First-principles data

Calculations on Hg₂GeSiAs₄ (I4̄) with r²SCAN+rVV10 yield an elongation of the equilibrium crystal shape of 1.02, a Wulff shape flatness of 1, a largest {hkl} Wulff area fraction of 24 %, a weighted surface energy of the Wulff shape of 0.673 J m⁻², an E_f of a 5 nm nanoparticle of 0.112 eV atom⁻¹ and a particle sphericity from the Wulff construction of 0.97. Calculations on In₄SbS₃ (I4/mmm) with r²SCAN+rVV10 yield an elongation of the equilibrium crystal shape of 1, a Wulff shape flatness of 1.02, a weighted surface energy of the Wulff shape of 0.37 J m⁻², an E_f of a 5 nm nanoparticle of -0.406 eV atom⁻¹, a particle sphericity from the Wulff construction of 0.93 and a relative area of the {001} form in the equilibrium morphology of 1.2 %. With r2SCAN meta-GGA, we obtain for TlSc₃N₂ (P6₃/mmc) an elongation of the equilibrium crystal shape of 1.32, a Wulff shape flatness of 1, a largest {hkl} Wulff area fraction of 32 %, a weighted surface energy of the Wulff shape of 1.49 J m⁻², an E_f of a 5 nm nanoparticle of -1.408 eV atom⁻¹ and a particle sphericity from the Wulff construction of 0.93. With r2SCAN meta-GGA, we obtain for LiRhCu₂ (Cmmm) an elongation of the equilibrium crystal shape of 1.02, a Wulff shape flatness of 1.1, a largest {hkl} Wulff area fraction of 34 %, a weighted surface energy of the Wulff shape of 1.529 J m⁻², an E_f of a 5 nm nanoparticle of 0.071 eV atom⁻¹ and a particle sphericity from the Wulff construction of 0.94.